First-principles data

HSE06 run on GaAlP2 [R3m], -0.75% equibiaxial strain in (0001) finished: volume = 20 Å³ per atom
OFR2 run on HfTa2N [P4/nmm] finished: volume = 15 Å³ per atom
HSE06 run on Hf2GaSb3 [P-4m2] finished: volume = 22 Å³ per atom
PET-OMAD-S (machine-learned potential) run on Ti2N2O [Cmc2_1] finished: volume = 16 Å³ per atom